DFT results

Compound & Symmetry & Case & Functional & Result \\
\hline
LiSr6Ga6TaO18 & R-3 & carriers: electrons & HSE06 & minimum vertical separation between the two lowest conduction bands near the CBM (HSE06) 0.87 eV; min[E_CB2(k) − E_CB1(k)] for k near the CBM (HSE06, up to 5 eV) 0.87 eV \\
HgBeTe2 (mercury beryllium telluride) & Pna21 & carriers: both & HSE06 & minimum vertical separation between the two lowest conduction bands near the CBM (HSE06) 0.08 eV; min[E_CB2(k) − E_CB1(k)] for k near the CBM (HSE06, up to 5 eV) 0.08 eV; smallest principal hole effective mass (HSE06) 0.33 m_e; maximum effective mass of holes over all directions with the HSE06 hybrid functional 0.94 m_e; m*_DOS,h (HSE06) 0.41 m_e; assured hole DOS mass mdh calculated with the HSE06 hybrid functional 0.41 m_e \\
Sr2CdP2 (strontium cadmium phosphide) & Cmc21 & carriers: both & HSE06 & minimum vertical separation between the two lowest conduction bands near the CBM (HSE06) 0.66 eV; min[E_CB2(k) − E_CB1(k)] for k near the CBM (HSE06, up to 5 eV) 0.66 eV; smallest principal hole effective mass (HSE06) 0.27 m_e; maximum effective mass of holes over all directions with the HSE06 hybrid functional 1.66 m_e; m*_DOS,h (HSE06) 0.65 m_e; assured hole DOS mass mdh calculated with the HSE06 hybrid functional 0.65 m_e \\